DFT results

Compound, Symmetry, Method, Result
C20H14Co, #2, HSE06, computed Eg^dir 1.83 eV
AgIn2Ga9 intermetallic, #123, r2SCAN, plasma frequency 8.10 eV; √⟨v_F²⟩ 11.2 ×10⁵ m/s; resistivity–mean free path product (ρλ) 8.77 ×10⁻¹⁶ Ω m²; lowest plasma frequency ωp 6.79 eV; largest intraband plasma frequency 8.68 eV; product of bulk resistivity and mean free path (ρ0λ) along the optimal axis 7.82 ×10⁻¹⁶ Ω m²